First-principles data

When PbZrO3 (P4mm) is calculated with SCAN (remark: doubtful: it includes the strain energy of another functional's geometry), the formation energy is -2.78 eV per atom. When rhombohedral antimony triselenide is calculated with SevenNet-0+D3(BJ) (machine-learned potential), the shear modulus (Hill average) is 13.87 GPa, the Young's modulus (Hill average) is 37.62 GPa, the elastic constant C11 is 62.10 GPa, the elastic constant C12 is 31.40 GPa, the elastic constant C13 is 34.50 GPa and the elastic constant C33 is 67.41 GPa.